Calculated properties

crystal	symmetry	system	theory	hydrostatic tensile stress at a mean linear strain of 0.8% [GPa]	hydrostatic tensile stress at a mean linear strain of 2% [GPa]	hydrostatic tensile stress at a mean linear strain of 4% [GPa]	hydrostatic tensile stress at a mean linear strain of 6% [GPa]	hydrostatic tensile stress at a mean linear strain of 8% [GPa]	hydrostatic tensile stress at a mean linear strain of 10% [GPa]
tetragonal niobium trialuminide	I4/mmm, tetragonal	D0₂₂, equal triaxial tension	PBEsol	3.03	7.01	12.3	16.2	19.0	20.9